First-principles data

At the DFT (r2SCAN) level, Cs2PtC2 (P-3m1, No. 164) shows a total magnetic moment per atom of 0.00 μB/atom.

According to Boltzmann equation in r2SCAN, IrTaO4 (I41md, No. 109) has a r2SCAN BTE coherent share of κ_lat at 300 K of 3.20 %, a lattice thermal conductivity anisotropy ratio κ_max/κ_min at 300 K (BTE, r2SCAN) of 1.13, a smallest eigenvalue of the κL tensor at 300 K (r2SCAN-BTE) of 12.73 W m⁻¹ K⁻¹, an average phonon linewidth-to-frequency ratio at 300 K from the Boltzmann transport equation with r2SCAN of 1.22 %, an average lattice thermal conductivity at 300 K from the Boltzmann transport equation with r2SCAN of 13.86 W m⁻¹ K⁻¹ and a r²SCAN κl,avg at T = 300 K and grain size d = 20 nm of 4.53 W m⁻¹ K⁻¹.

According to DFT (r2SCAN), La2MgSb4 (P-4m2, No. 115) has a volume of 31.0 A^3/atom.

According to HSE06+D3, Sm2O2Se (P-3m1, No. 164) (remark: 4f levels left out) has a computed band gap of 3.13 eV.